{"compound": "tetragonal potassium niobate", "method": "SevenNet-l3i5 (machine-learned potential)", "lowest optical phonon at the zone centre (negative if imaginary) [cm⁻¹]": -122.0}
{"compound": "tetragonal potassium azide", "space_group": "I4/mcm", "system": "uniaxial [100] strain of -3%", "experimental value": "unstrained KN3 (I4/mcm): electronic permittivity 2.3", "method": "PBEsol", "lowest optical phonon at the zone centre (negative if imaginary) [cm⁻¹]": 95.25, "mean electronic relative permittivity": 2.621, "long-wavelength refractive index (mean over directions)": 1.619}
{"compound": "MnSnTaS₆", "space_group": "P3m1", "method": "rVV10", "lowest optical phonon at the zone centre (negative if imaginary) [cm⁻¹]": 22.63}
{"compound": "Sc₂GeSb", "space_group": "R3̄m", "system": "fixed Sc₂SnSb cell", "method": "PBEsol", "lowest optical phonon at the zone centre (negative if imaginary) [cm⁻¹]": 101.8}